First-principles data

Crystal	Symmetry	Case	Theory	Surface formation energy [J/m^2]
(11-20) Al2CS surface	R3m, no. 160	6.9 Å thick film	GGA-PBE	1.17